Calculated properties

At the GGA-PBEsol level, a neutral Ca vacancy in CaAl2CGe in P3m1 (30-atom cell) shows a DOS within ~0.4 eV of E_F of 0.180 states/eV per atom.
At the GGA-PBEsol level, orthorhombic ordered Ba₀.₅Sr₀.₅RuO₃ in Amm2 shows a DOS within ~0.4 eV of E_F of 0.609 states/eV per atom.
According to GGA-PBEsol, orthorhombic Ti₂HfCN₂ in Imm2 has a DOS within ~0.4 eV of E_F of 0.340 states/eV per atom.
According to PBE+D3(BJ), the point defect N_S in hexagonal TaWS₂Se₂ in P6̄m2 (1/8 substitution) has a DOS within ~0.4 eV of E_F of 0.425 states/eV per atom.